First-principles data

Ti8Al2CN5 (P-3m1, #164), oxygen substitutional on nitrogen (site 3 of 3), 20% O substitution
functional: HSE06
DOS within ~0.4 eV of EF: 0.265 states/eV per atom

Ir4SnP11 (Pmm2, #25), closely spaced impurity pair
functional: HSE06
remark: doubtful: it includes the strain energy of another functional's geometry
E_int of the pair (< 0 for attraction): 0.034 eV

antiperovskite Ba3SnO, lanthanum substitutional on barium, 4.17% La substitution
functional: HSE06
theoretical gap between the highest occupied and lowest unoccupied levels: 0.000 eV

YSeO3F (P21/m, #11), (0 1 0) surface, 7.0 Å thin film
functional: r2SCAN+D3(BJ)-ATM
specific surface energy: 0.53 J/m²

Mg5La2Sc (I4/mmm), (100) surface, 7.5 Å film
functional: MACE-MPA-0 (machine-learned potential)
remark: doubtful: the cell's symmetry or starting geometry may have kept it from a lower structure
specific surface energy: 0.71 J/m²

Pd4Au2Cu5 (C2/m), (001) surface, 11.6 Å film
functional: r2SCAN+SOC
DOS within ~0.2 eV of EF: 0.341 states/eV per atom

Cu3In (P63/mmc), Sn substituting for In, 1 in 6
functional: r2SCAN
energy of substitution: 0.11 eV

HfZrNi3 (Cmc21, #36)
functional: PBEsol
DOS within ~0.4 eV of EF: 0.958 states/eV per atom
mixing energy relative to Zr2Ni3 and Hf2Ni3 in the Cmce structure: 0.554 meV/atom

LaFeSi2 (Cmcm), (001) surface, 10.0 Å film
functional: PBEsol
magnetic moment: 0.22 μB per atom

V8Au (I4/mmm, #139), (1 1 0) surface, 12.5 Å thin film
functional: r2SCAN
DOS within ~0.2 eV of EF: 1.252 states/eV per atom

Mg5MnPt6 (Immm), neutral Pt vacancy (next to 7 Mg, 1 Mn and 4 Pt), 24-atom cell, from the pure elements
functional: optB86b-vdW
remark: doubtful: it includes the strain energy of another functional's geometry
formation energy E_f: 2.07 eV

SrMgRh2Ge2 (P4mm, #99)
functional: r2SCAN+D3(BJ)-ATM
DOS within ~0.4 eV of EF: 0.376 states/eV per atom

HfNb4N5 (I4/m, #87), (1 0 0) surface, 3.5 Å thin film
functional: PBEsol+DMFT
theoretical band gap: 0.00 eV

Mg2PtPd3 (Cmmm), neutral B interstitial, 36-atom cell
functional: HSE06
DOS within ~0.4 eV of EF: 0.289 states/eV per atom

CsZn4P3 (P4/mmm, #123), germanium substitutional on phosphorus (8-fold site), 1 out of 12
functional: HSE06
theoretical widest band gap in the vicinity of the Fermi level: 0.595 eV
theoretical gap between the highest occupied and lowest unoccupied levels: 0.000 eV

wurtzite-stannite Cu2CdSiS4, antimony substitutional on silicon, 1 out of 4
functional: PBEsol
energy of substitution: 2.52 eV

In4Al3Sb7 (Imm2, #44)
functional: r2SCAN
theoretical widest band gap in the vicinity of the Fermi level: 0.788 eV
theoretical gap between the highest occupied and lowest unoccupied levels: 0.788 eV

TiGe, (001)-oriented film, ≈9 Å thick, Ti → Si substitution at the outermost Ti sites
functional: PBEsol
workfunction: 4.65 eV

hexagonal Pd2Ge (P-62m), Al substituting for Pd (4-fold site), 16.7% Al
functional: r2SCAN+SOC
DOS within ~0.4 eV of EF: 0.404 states/eV per atom

Ni2Se3 (R-3c), (10-11) surface, 5.0 Å film
functional: r2SCAN
average nearest-neighbor distance ⟨dNN⟩: 2.284 Å
height difference between the highest and lowest nuclei in the film: 3.748 Å
min. internuclear distance: 2.253 Å

CaHfO3 (calcium hafnate) (R-3, #148), (10-11) surface, 9.1 Å thin film
functional: OFR2
EA: 1.40 eV

Au3In3Sn2 (Pmm2, #25), (1 1 0) surface, 4.8 Å thin film
functional: r2SCAN
remark: doubtful: it includes the strain energy of another functional's geometry
specific surface energy: 0.41 J/m²

Ga4Al4P7As (R3m, #160), neutral gallium monovacancy (site 1 of 4), calculated in a cell of 48 atoms
functional: r2SCAN
average outward displacement of the defect's nearest neighbors: -0.125 Å
maximum atomic displacement in the host lattice: 0.146 Å

Ti2TaNbN4 (I4/mmm, #139), (1 0 0) surface, 4.3 Å thin film
functional: HSE06
DOS within ~0.2 eV of EF: 0.437 states/eV per atom